DFT results

Task: estimate the PBE0-D3(BJ)//ωB97X-D3(BJ) result for the gas-phase ion-pair formation e⁻ + B(NCO)3 → B(NCO)2⁺ + NCO⁻ + e⁻ (remark: not checked against measurements).
Answer: thermochemical threshold energy at 0 K 8.84 eV

Q: What does B2GP-PLYP-D3(BJ)//ωB97X-D3(BJ) give for the dissociation of an isolated RhF₃ molecule into RhF₂ and F⁻ upon capture of a free electron (remark: not checked against measurements)?
A: The thermochemical threshold energy at 0 K is -0.89 eV.